Crystal & Space group & Theory & Longest distance from Ni to its first shell of neighbours [Å] \\
\hline
CoNiGeSi & Pmc2$_{1}$ & GGA-PBEsol & 2.752 \\